PBEsol run on BZT (barium zinc tantalate) finished: formation energy = -2.94 eV/atom
PBEsol run on KCrSe2 (No. 160) finished: formation energy = -0.79 eV/atom